Computed values

| formula | space group | system | theory | hydrolysis reaction energy ΔE for HCl generation [eV per H₂O] |
|---|---|---|---|---|
| hexagonal GdCl3 | - | - | r²SCAN+rVV10 | -0.07 |
| monoclinic CsAgSiCl6 | P2_1, #4 | anion: Cl | r²SCAN+rVV10 | -0.67 |
| Hg3ZnCl4 | P-1 | anion: Cl | r²SCAN+D4 | 0.23 |
| triclinic AgFeCl5 | P-1, #2 | anion: Cl | r²SCAN+rVV10 | 0.27 |